DFT results

- amorphous InGaZnO_x (In/Ga/Zn molar ratio 5/1/6), In atom (bonded to 5 O; to 6 O without the defect; 2.22 Å from the defect) at an O vacancy (charge 0; the missing O was bonded to 3 In; nearest metals In at 1.3 Å, In at 2.2 Å, In at 3.0 Å, Zn at 3.3 Å and In at 3.3 Å): DFT-r2SCAN (remark: not checked against measurements; a learned potential made the glass; includes a lasting rearrangement of the glass; with the core hole its sign may differ) In 1s BE shift (initial state only) vs. mean In BE of the defect-free film 0.14 eV, initial-state In 1s core-level binding energy shift relative to the same atom in the defect-free structure 0.43 eV
- amorphous InGaZnO_x (In/Ga/Zn molar ratio 2/1/3), In atom (bonded to 5 O; 3.55 Å from the defect) at an O vacancy (charge 0; the missing O was bonded to 1 In, 1 Ga and 2 Zn; nearest metals Zn at 1.7 Å, In at 1.7 Å, Ga at 2.0 Å, Zn at 2.4 Å and Zn at 3.5 Å): DFT-r2SCAN (remark: not checked against measurements; a learned potential made the glass; it may ionize in a larger cell; includes a lasting rearrangement of the glass; with the core hole its sign may differ) In 1s BE shift (initial state only) vs. mean In BE of the defect-free film -0.47 eV, initial-state In 1s core-level binding energy shift relative to the same atom in the defect-free structure -0.49 eV
- amorphous In-Ga-Zn oxide (In:Ga:Zn = 1:1:2), In atom (bonded to 5 O; to 6 O without the defect; 2.52 Å from the defect) at interstitial H (charge +1; as a hydroxyl; nearest metals Zn at 2.3 Å, In at 2.5 Å, Zn at 2.6 Å, In at 2.7 Å and Zn at 3.2 Å): DFT-r2SCAN (remark: not checked against measurements; a learned potential made the glass; without the cell's charged background, about 0.2 eV higher per unit of positive charge; with the core hole its sign may differ) In 1s BE shift (initial state only) vs. mean In BE of the defect-free film 0.28 eV, initial-state In 1s core-level binding energy shift relative to the same atom in the defect-free structure 0.44 eV
- InGaZnO4 in the amorphous phase, In atom (bonded to 6 O; 3.65 Å from the defect) at an O vacancy (charge 0; the missing O was bonded to 2 In and 1 Ga; nearest metals Ga at 1.7 Å, In at 1.9 Å, In at 2.7 Å, In at 3.5 Å and In at 3.6 Å): DFT-r2SCAN (remark: not checked against measurements; a learned potential made the glass; with the core hole its sign may differ) In 1s BE shift (initial state only) vs. mean In BE of the defect-free film 0.15 eV, initial-state In 1s core-level binding energy shift relative to the same atom in the defect-free structure -0.08 eV
- amorphous In-Ga-Zn oxide (In:Ga:Zn = 4:2:3), In atom (bonded to 5 O; to 6 O without the defect; 2.44 Å from the defect) at interstitial H (charge +1; as a hydroxyl; nearest metals Zn at 2.3 Å, In at 2.4 Å, Ga at 2.5 Å, Zn at 2.7 Å and In at 3.0 Å): DFT-r2SCAN (remark: not checked against measurements; a learned potential made the glass; includes a lasting rearrangement of the glass; without the cell's charged background, about 0.2 eV higher per unit of positive charge; with the core hole its sign may differ) In 1s BE shift (initial state only) vs. mean In BE of the defect-free film -0.30 eV, initial-state In 1s core-level binding energy shift relative to the same atom in the defect-free structure 0.15 eV
- amorphous InGaZnO_x (In/Ga/Zn molar ratio 3/1/2), In atom (bonded to 5 O and 1 H; to 6 O without the defect; 2.31 Å from the defect) at an O vacancy holding one H (charge +1; as H on metal; the missing O was bonded to 4 In; nearest metals In at 2.1 Å, In at 2.3 Å, In at 2.3 Å, In at 2.5 Å and Ga at 3.5 Å): DFT-r2SCAN (remark: not checked against measurements; a learned potential made the glass; without the cell's charged background, about 0.2 eV higher per unit of positive charge; with the core hole its sign may differ) In 1s BE shift (initial state only) vs. mean In BE of the defect-free film 0.41 eV, initial-state In 1s core-level binding energy shift relative to the same atom in the defect-free structure 0.43 eV
- amorphous In-Ga-Zn oxide (In:Ga:Zn = 5:1:3), In atom (bonded to 6 O; 3.35 Å from the defect) at interstitial H (charge -1; as H on metal; nearest metals In at 1.9 Å, In at 1.9 Å, In at 2.5 Å, In at 2.8 Å and Zn at 3.3 Å): DFT-r2SCAN (remark: not checked against measurements; a learned potential made the glass; usually not the lowest form at this charge; without the cell's charged background, about 0.2 eV higher per unit of positive charge; with the core hole its sign may differ) In 1s BE shift (initial state only) vs. mean In BE of the defect-free film -0.10 eV, initial-state In 1s core-level binding energy shift relative to the same atom in the defect-free structure 0.06 eV
- amorphous InGaZnO_x (In/Ga/Zn molar ratio 1/3/6), In atom (with a share of the trapped electrons; neighbours O at 2.19, 2.19, 2.25, 2.25 and 2.28 Å; nearest metal Zn at 3.01 Å; 3.05 Å from the defect) at interstitial H (charge -1; as a hydroxyl; nearest metals Ga at 2.3 Å, Zn at 2.4 Å, Zn at 2.7 Å, Zn at 2.8 Å and In at 3.0 Å): DFT-r2SCAN (remark: not checked against measurements; a learned potential made the glass; metals trap two of the electrons, and in HSE06 such forms are almost never as stable as charge +1; without the cell's charged background, about 0.2 eV higher per unit of positive charge; with the core hole its sign may differ) In 1s BE shift (initial state only) vs. mean In BE of the defect-free film 0.22 eV, initial-state In 1s core-level binding energy shift relative to the same atom in the defect-free structure 0.37 eV
- amorphous In-Ga-Zn oxide (In:Ga:Zn = 4:1:1), In atom (bonded to 5 O; 2.87 Å from the defect) at an O vacancy (charge 0; the missing O was bonded to 3 In; nearest metals In at 1.5 Å, In at 1.9 Å, In at 2.9 Å, In at 3.5 Å and In at 3.7 Å): DFT-r2SCAN (remark: not checked against measurements; a learned potential made the glass; the structure isn't a minimum in HSE06; with the core hole its sign may differ) In 1s BE shift (initial state only) vs. mean In BE of the defect-free film 0.23 eV, initial-state In 1s core-level binding energy shift relative to the same atom in the defect-free structure 0.37 eV
- amorphous InGaZnO_x (In/Ga/Zn molar ratio 3/1/1), In atom (bonded to 5 O; 3.07 Å from the defect) at interstitial H (charge +1; as a hydroxyl; nearest metals In at 2.4 Å, In at 2.5 Å, In at 2.6 Å, Ga at 3.1 Å and In at 3.1 Å): DFT-r2SCAN (remark: not checked against measurements; a learned potential made the glass; without the cell's charged background, about 0.2 eV higher per unit of positive charge; with the core hole its sign may differ) In 1s BE shift (initial state only) vs. mean In BE of the defect-free film 0.45 eV, initial-state In 1s core-level binding energy shift relative to the same atom in the defect-free structure 0.01 eV
- amorphous In-Zn oxide (In:Zn = 5:1), In atom (with a share of the trapped electrons; neighbours O at 2.09, 2.13, 2.24, 2.30 and 2.48 Å; nearest metal In at 2.82 Å; 5.06 Å from the defect) at interstitial H (charge -1; as a hydroxyl; nearest metals In at 2.4 Å, In at 2.6 Å, In at 2.6 Å, In at 2.9 Å and In at 3.0 Å): DFT-r2SCAN (remark: not checked against measurements; a learned potential made the glass; it may ionize in a larger cell; metals trap two of the electrons, and in HSE06 such forms are almost never as stable as charge +1; includes a lasting rearrangement of the glass; without the cell's charged background, about 0.2 eV higher per unit of positive charge; with the core hole its sign may differ) In 1s BE shift (initial state only) vs. mean In BE of the defect-free film -0.04 eV, initial-state In 1s core-level binding energy shift relative to the same atom in the defect-free structure 0.36 eV
- amorphous InGaZnO_x (In/Ga/Zn molar ratio 1/3/2), In atom (bonded to 6 O; to 5 O without the defect; 2.66 Å from the defect) at interstitial H (charge -1; as a hydroxyl; nearest metals Ga at 2.4 Å, In at 2.7 Å, In at 2.8 Å, Ga at 3.1 Å and Zn at 3.4 Å): DFT-r2SCAN (remark: not checked against measurements; a learned potential made the glass; metals trap two of the electrons, and in HSE06 such forms are almost never as stable as charge +1; without the cell's charged background, about 0.2 eV higher per unit of positive charge; with the core hole its sign may differ) In 1s BE shift (initial state only) vs. mean In BE of the defect-free film -0.43 eV, initial-state In 1s core-level binding energy shift relative to the same atom in the defect-free structure -0.24 eV